First-principles data

Eu3(BO3)2F3 (C2/c) by DFT (r2SCAN) -> effective mass of holes at 2° to the c-axis 10 mₑ, effective mass of holes in the b direction 21 mₑ
RaRuF₆ (R-3m) by DFT (r2SCAN) -> in-plane (ab) hole effective mass 26 mₑ, hole mass parallel to the c-axis 26 mₑ
YGeF₇ (P2₁) by DFT (r2SCAN) -> effective mass of holes in the b direction 10 mₑ
Cs₂(OH)Br (P2₁/m) by r2SCAN+rVV10 -> effective mass of holes in the b direction 3.1 mₑ, hole mass parallel to the c-axis 9.1 mₑ
Cd₃PuO₆ (R-3) by DFT (r2SCAN) -> in-plane (ab) hole effective mass 10 mₑ, hole mass parallel to the c-axis 8.6 mₑ
FrNa₂P (Pmmn) by r2SCAN+rVV10 -> effective mass of holes in the a direction 0.59 mₑ, effective mass of holes in the b direction 2.5 mₑ, hole mass parallel to the c-axis 5.4 mₑ
BaGdFe2O5 (Pmma) by r2SCAN+U -> effective mass of holes in the a direction 3.6 mₑ
KLiHgSe₂ (C2/m) by r2SCAN+rVV10 -> effective mass of holes in the b direction 0.83 mₑ, effective mass of holes in the a direction 0.86 mₑ, hole effective mass perpendicular to the ab plane 5.0 mₑ